crystal & symmetry & method & result \\
\hline
SrCu$_3$Se$_3$ & R-3, No. 148 & r²SCAN & quadrupole coupling size (Cu) 3.95 MHz; highest NQR line (Cu) 2.20 MHz; field gradient Vzz (Se) -3.85 ×10²¹ V/m²; field gradient's asymmetry (Se) 0.42 \\
La$_4$SbSe$_3$ & Cmmm, No. 65 & r2SCAN+rVV10 & band centre from the Fermi level (filled shells, Sb 5p) -2.51 eV; electrons per atom (filled shells, Se 4p) 4.5; band centre from the Fermi level (filled shells, Se 4p) -4.39 eV \\
WPd$_3$Pt$_4$ & I4/mmm, No. 139 & r²SCAN & reflectance (450 nm) 64 %; reflectance (550 nm) 64 %; reflectance (633 nm) 70 %; reflectance (650 nm) 70 % \\
YMgNi$_2$In$_4$ & Amm2, No. 38 & r²SCAN & unscreened plasma energy of free electrons 4.24 eV; least unscreened plasma energy over polarisations 3.68 eV; lowest plasmon 12.56 eV; sunlight absorbed by an opaque piece 40 %; daylight through a 10 nm film 21 %; width of hyperbolic range 0.00 eV \\